Task: estimate the HSE06 ΔSCF on r2SCAN+rVV10 geometries result for a surface Hf atom (bonded to 5 F and 2 O, and to Cl of the adsorbate; 1.0 Å below the adsorbate-free surface's top heavy atom) beside intact adsorbed TaCl5 on fluorinated m-HfO₂(1̄11) at a coverage of 18.3 F atoms nm⁻² (adsorption density 0.76 nm⁻²) (remark: its lab check passed, but had no case like this; the surface is metastable, as it has a lower form; partly dissociated, with a bond stretched by over 18%; its calibration, in a metal, may not carry over; a bond of the surface opens; less sure, as electrons probably drifted into a level that the hole pulls down; less sure for a transition metal in a compound).
Answer: core-level Hf 4f7/2 binding energy (from the vacuum level of the adsorbate-free surface, calibrated to one measured line) 25.91 eV

Task: estimate the r²SCAN result for the La–Ge complex (LaAl–GeAl) in alpha-aluminium oxide (charge -1, atom: Ge with 6 O at 2.04 to 2.32 Å, part of the defect).
Answer: Bader charge of Ge (ground state) 1.35 e

Task: estimate the r2SCAN+rVV10 result for the band of the Si-O stretch of OH bonded to Si (mixed with the bend of OH bonded to Si; motion of the slab's own bonds; the highest in wavenumber of 3 such; one mode per cell) at the reacting site after the step O-H* + SiMe3Cl → O-SiMe3* + HCl on amorphous SiO₂ with 4.1 OH/nm² (simulation cell of 1.5 nm²) (remark: such values missed their lab check in r2SCAN+rVV10; one small patch, and a learned potential made the glass; the product may have lower forms).
Answer: harmonic wavenumber 1062 cm-1

Q: What does RPBE at r2SCAN's lattice give for F on O's site next to interstitial H in rhombohedral LaAlO3 [R-3c] (charge 0, C1 symmetry, local vibrational mode: the 2nd highest of 3)?
A: The harmonic wavenumber (80-site cell, one k-point) is 1356 cm-1.

Q: What does GGA-PBEsol give for the band of the Si-O stretch of OH bonded to Mo and Si (2 modes per cell) at the reacting site after the step O-H* + MoO2Cl2 → O-MoO2Cl* + HCl on 4H-SiC(0001), with one OH on each top Si atom (1.0 nm² cell) (remark: an idealized termination; the product may have lower forms)?
A: The mean length of the stretching bonds is 1.688 Å.

Q: What does B2GP-PLYP-D3(BJ)//ωB97X-D3(BJ) give for the gas-phase dissociative ionization e⁻ + VCl3(OSiMe3) → VCl3 + OSiMe3⁺ (rearranged) + 2 e⁻ (remark: not checked against measurements)?
A: The thermochemical threshold energy at 0 K is 10.32 eV.

Q: What does optB88-vdW//rev-vdW-DF2 give for CHCHCCH_ads on iridium (100) (remark: the same calculation in rev-vdW-DF2 missed its lab check)?
A: The formation energy (against CH4(g) and H2(g)) is 2.87 eV.

Q: What does r2SCAN+rVV10 give for InMe3 adsorbed on amorphous Ta2O5 with 4.7 OH per nm² (molecularly adsorbed at 0.79 per nm²) (remark: partly dissociated, with a bond stretched by over 18%; distant slab atoms move, so it may depend on the cell's size; one small patch, and a learned potential made the glass; the surface is metastable, as it has a lower form)?
A: The shortest bond from adsorbate C to surface Ta is 2.31 Å, the shortest bond from adsorbate In to surface O is 2.18 Å and the largest change in In-C bond length on adsorption is 0.496 Å.

Q: What does BEEF-vdW + harmonic transition-state theory on rescaled rev-vdW-DF2 geometries and vibrations give for outward diffusion of C at the Si-terminated MnP-type RhSi(011) surface (b < a < c setting, 1.3 C/nm², from the most stable site 2.15–4.3 Å deep to the most stable site within 2.15 Å of the surface) (remark: not checked against measurements; a whole plane shifted sideways, so it may depend on the slab's size)?
A: The log10 of the rate constant in s⁻¹ (200 °C) is 3.5, the log10 of the rate constant in s⁻¹ (300 °C) is 5.2 and the log10 of the rate constant in s⁻¹ (400 °C) is 6.4.

Task: estimate the GGA-PBEsol result for Ta replacing Si at the coincidence-lattice interface between Si-terminated CoSi₂(111) and β-Si₃N₄(0001) (one solute per 0.49 nm² of interface, lattice-matched at 4:1 surface cells with a 0° twist, mismatch strain of -1.2% and -1.2% taken up by Si₃N₄) (remark: the same calculation in r2SCAN missed its lab check; an idealized interface, with no sites tried inside the Si3N4; depends on the coverage, as the cell is narrow; the fracture surfaces are metastable; holds only for this coverage, as the guest rebuilds the face; includes a transfer of charge that parted faces wouldn't have).
Answer: Rice-Wang change in the work of separation per solute atom (negative if embrittling) (solute on the Si3N4 fracture surface) 0.85 eV

Q: What does rev-vdW-DF2 give for atomic I on Pt(111)?
A: The shortest bond from adsorbate I to surface Pt is 2.67 Å.

Q: What does DLPNO-CCSD(T)/CBS//B3LYP-D4 plus ωB97M-V/SMD solvation give for the aqueous cleavage of the Si-C bond of SiF3-CH2OH (a cluster model of a low-k film, as made or after a plasma) by water (3 further explicit waters, in pure water, associative path) (remark: this method missed its lab check)?
A: The Gibbs energy of the reactant complex relative to the separated reactants (25 °C) is 21.4 kJ/mol, the Gibbs energy of the first transition state relative to the separated reactants (Si-O forms and H transfer, 25 °C) is 53.3 kJ/mol, the Gibbs energy of the intermediate relative to the separated reactants (adduct, 25 °C) is 20.1 kJ/mol, the Gibbs energy of the second transition state relative to the separated reactants (Si-O forms, Si-C breaks and H transfer, 25 °C) is 146.2 kJ/mol and the Gibbs energy of the product complex relative to the separated reactants (25 °C) is -85.8 kJ/mol.

Task: estimate the r2SCAN on HSE06 geometries result for the P–F complex (PSi–FO) in disilicon dinitride oxide [Cmc2₁, orthorhombic] (charge -1, spin 1/2, about C1 symmetry, nucleus: Si with 1 O at 1.63 Å and 3 N at 1.70 to 1.73 Å, 4.7 Å from the atom with the most spin) (remark: this charge is never the stable one; the isotropic part lacks core polarization).
Answer: isotropic ²⁹Si hyperfine coupling a -50.3 MHz and axial ²⁹Si hyperfine coupling b (A∥ = a + 2b) -2.45 MHz

Q: What does r2SCAN on HSE06 geometries give for the vacancy–Sn complex (VSi–SnGe) in zinc-blende Si₀.₅Ge₀.₅ (an ordered alloy, charge 0, spin 1, about C3v symmetry, nucleus: Ge with 4 Si at 2.40 to 2.44 Å, 4.04 Å from the atom with the most spin, mean of 3 alike) (remark: the ground state is unsure; probably depends on the cell's size)?
A: The net spin on the atom (in its Voronoi cell) is 0.020 electrons.

Task: estimate the RPBE result for indium monoarsenide [F4̄3m, cubic] (under uniaxial compression along [110], all other stress components relaxed) (remark: not checked against measurements; in r2SCAN an instability sets in before the peak).
Answer: ideal compressive strength (first peak of the true stress) 12.5 GPa and engineering compressive strain at the peak stress 17 %

Task: estimate the r2SCAN+rVV10 result for Ruddlesden-Popper Ba4Ti3O10 ((001) film at 0% biaxial strain, space group Fmm2, the ideal Ruddlesden-Popper cell's axes a ≤ b) (remark: not checked against measurements).
Answer: lattice constant a 4.015 Å, lattice constant b 4.015 Å, lattice constant c 29.117 Å, volume per formula unit 234.67 Å³ and mean bond angle at the anions that join octahedra 174.2 degrees